Simulation summary

K2ReICl5 [I4mm] by r²SCAN (remark: doubtful: it includes the strain energy of another functional's geometry) => energy of mixing from K2ReI6 and K2ReCl6 in the Fm-3m structure 21.84 meV/atom